Calculated properties

We ran r²SCAN on Nb6TiV in Cmmm, no. 65 and found that its Drude plasma frequency is 5.61 eV, its Fermi-surface rms average of vF is 4.36 ×10⁵ m/s, its interconnect figure of merit ρλ is 7.46 ×10⁻¹⁶ Ω m², its minimum plasma frequency is 5.21 eV, its Drude plasma energy (maximum over directions) is 6.26 eV and its resistivity scaling figure of merit ρλ for the best axis is 5.80 ×10⁻¹⁶ Ω m².
When GaO6Sr2Tc in Fm-3m, no. 225 is calculated with r²SCAN, the Drude plasma frequency is 2.08 eV, the Fermi-surface rms average of vF is 2.60 ×10⁵ m/s, the interconnect figure of merit ρλ is 29.7 ×10⁻¹⁶ Ω m² and the transport spin polarization is 100 %.
We ran r²SCAN on BaLaIn2 in P4/mmm and found that its Drude plasma frequency is 3.78 eV, its Fermi-surface rms average of vF is 6.07 ×10⁵ m/s, its interconnect figure of merit ρλ is 22.5 ×10⁻¹⁶ Ω m², its minimum plasma frequency is 3.13 eV, its Drude plasma energy (maximum over directions) is 4.06 eV and its resistivity scaling figure of merit ρλ for the best axis is 18.7 ×10⁻¹⁶ Ω m².
We ran r²SCAN on Ta2VW3 in P4/mmm, no. 123 and found that its Drude plasma frequency is 7.11 eV, its Fermi-surface rms average of vF is 6.15 ×10⁵ m/s, its interconnect figure of merit ρλ is 6.86 ×10⁻¹⁶ Ω m², its minimum plasma frequency is 6.32 eV, its Drude plasma energy (maximum over directions) is 7.48 eV and its resistivity scaling figure of merit ρλ for the best axis is 6.15 ×10⁻¹⁶ Ω m².
We ran r²SCAN on TaNb14Zn in P4/mmm and found that its Drude plasma frequency is 5.63 eV, its Fermi-surface rms average of vF is 4.56 ×10⁵ m/s, its interconnect figure of merit ρλ is 7.67 ×10⁻¹⁶ Ω m², its minimum plasma frequency is 5.62 eV, its Drude plasma energy (maximum over directions) is 5.67 eV and its resistivity scaling figure of merit ρλ for the best axis is 7.57 ×10⁻¹⁶ Ω m².
When In2NaPaTe4 in P2/m, no. 10 is calculated with r²SCAN+rVV10, the Drude plasma frequency is 1.62 eV, the Fermi-surface rms average of vF is 2.80 ×10⁵ m/s, the interconnect figure of merit ρλ is 57.9 ×10⁻¹⁶ Ω m², the minimum plasma frequency is 0.31 eV, the Drude plasma energy (maximum over directions) is 2.14 eV and the resistivity scaling figure of merit ρλ for the best axis is 33.6 ×10⁻¹⁶ Ω m².
When Ba2NiO6Ru in R-3m, no. 166 is calculated with r²SCAN+U, the Drude plasma frequency is 0.75 eV, the Fermi-surface rms average of vF is 0.65 ×10⁵ m/s, the interconnect figure of merit ρλ is 63.7 ×10⁻¹⁶ Ω m², the minimum plasma frequency is 0.68 eV, the Drude plasma energy (maximum over directions) is 0.85 eV and the resistivity scaling figure of merit ρλ for the best axis is 50.4 ×10⁻¹⁶ Ω m².
We ran r²SCAN on AlGe2Sc2 in P4/mbm, no. 127 and found that its Drude plasma frequency is 2.98 eV, its Fermi-surface rms average of vF is 4.05 ×10⁵ m/s, its interconnect figure of merit ρλ is 23.9 ×10⁻¹⁶ Ω m², its minimum plasma frequency is 2.83 eV, its Drude plasma energy (maximum over directions) is 3.28 eV and its resistivity scaling figure of merit ρλ for the best axis is 20.0 ×10⁻¹⁶ Ω m².
When CaGa2Pt2 in I4/mmm, no. 139 is calculated with r²SCAN, the Drude plasma frequency is 4.67 eV, the Fermi-surface rms average of vF is 6.79 ×10⁵ m/s, the interconnect figure of merit ρλ is 16.2 ×10⁻¹⁶ Ω m², the minimum plasma frequency is 4.17 eV, the Drude plasma energy (maximum over directions) is 5.53 eV and the resistivity scaling figure of merit ρλ for the best axis is 13.0 ×10⁻¹⁶ Ω m².
We ran r²SCAN on CoIr in C2/m, no. 12 and found that its Drude plasma frequency is 5.34 eV, its Fermi-surface rms average of vF is 3.92 ×10⁵ m/s, its interconnect figure of merit ρλ is 7.42 ×10⁻¹⁶ Ω m², its minimum plasma frequency is 4.48 eV, its Drude plasma energy (maximum over directions) is 5.74 eV and its resistivity scaling figure of merit ρλ for the best axis is 5.96 ×10⁻¹⁶ Ω m².
When titanium(II) sulfide in I41md, no. 109 is calculated with r²SCAN, the Drude plasma frequency is 0.78 eV, the Fermi-surface rms average of vF is 2.88 ×10⁵ m/s, the interconnect figure of merit ρλ is 255 ×10⁻¹⁶ Ω m², the minimum plasma frequency is 0.44 eV, the Drude plasma energy (maximum over directions) is 0.90 eV and the resistivity scaling figure of merit ρλ for the best axis is 196 ×10⁻¹⁶ Ω m².
We ran r²SCAN on CoCu2Ga in F-43m, no. 216 and found that its Drude plasma frequency is 5.30 eV, its Fermi-surface rms average of vF is 6.32 ×10⁵ m/s and its interconnect figure of merit ρλ is 11.9 ×10⁻¹⁶ Ω m².
When Ga2NiPt6 in C2/m, no. 12 is calculated with r²SCAN, the Drude plasma frequency is 3.36 eV, the Fermi-surface rms average of vF is 3.31 ×10⁵ m/s, the interconnect figure of merit ρλ is 16.5 ×10⁻¹⁶ Ω m², the minimum plasma frequency is 2.24 eV, the Drude plasma energy (maximum over directions) is 4.06 eV and the resistivity scaling figure of merit ρλ for the best axis is 12.0 ×10⁻¹⁶ Ω m².
We ran r²SCAN on uranium trisilicide in Pm-3m, no. 221 and found that its Drude plasma frequency is 5.41 eV, its Fermi-surface rms average of vF is 6.36 ×10⁵ m/s and its interconnect figure of merit ρλ is 11.8 ×10⁻¹⁶ Ω m².
We ran r²SCAN on In2IrSm in Cmcm, no. 63 and found that its Drude plasma frequency is 4.06 eV, its Fermi-surface rms average of vF is 4.94 ×10⁵ m/s, its interconnect figure of merit ρλ is 15.7 ×10⁻¹⁶ Ω m², its minimum plasma frequency is 3.64 eV, its Drude plasma energy (maximum over directions) is 4.37 eV and its resistivity scaling figure of merit ρλ for the best axis is 13.1 ×10⁻¹⁶ Ω m².
We ran r²SCAN on Ag2Ba5Ir in C2/c, no. 15 and found that its Drude plasma frequency is 1.38 eV, its Fermi-surface rms average of vF is 2.35 ×10⁵ m/s, its interconnect figure of merit ρλ is 66.1 ×10⁻¹⁶ Ω m², its minimum plasma frequency is 1.20 eV, its Drude plasma energy (maximum over directions) is 1.50 eV and its resistivity scaling figure of merit ρλ for the best axis is 57.0 ×10⁻¹⁶ Ω m².